According to PET-OMAD-S (machine-learned potential), monoclinic AlIn2As3 in Cc ((010) biaxial strain, ε = -1%) has an atomic volume of 26.0 Å3/atom.